optB88-vdW//rev-vdW-DF2 predicts that the surface reaction HCOOH_ads → CHOH_ads + O_ads on Rh(111) with 3.0 × 10¹⁴ cm⁻² of preadsorbed PF3 (1.01 nm² cell) (remark: not checked against measurements; an adsorbed state may be short-lived) has a reaction energy (each species adsorbed separately) of 0.31 eV. harmonic transition-state theory on r²SCAN+rVV10//rev-vdW-DF2 gives the surface reaction Al(C2H5)3(ads) → Al(C2H5)2(ads) + C2H5(ads) on Al/Ir-terminated IrAl(110) with preadsorbed Ir at a coverage of 15.6 nm⁻² (1.02 nm² cell) (remark: the same calculation in rev-vdW-DF2 missed its lab check on clean surfaces' barriers; a bond is so stretched that an adsorbate may be little more than its pieces; an adsorbed state may be short-lived; it may split as it lands; no saddle, as the path falls straight to the products; may be too fast, as any rise to the separated fragments isn't counted) a log10 of the forward rate constant in s⁻¹ (200 °C) of 11.6, a log10 of the forward rate constant in s⁻¹ (300 °C) of 11.6 and a log10 of the forward rate constant in s⁻¹ (400 °C) of 11.7.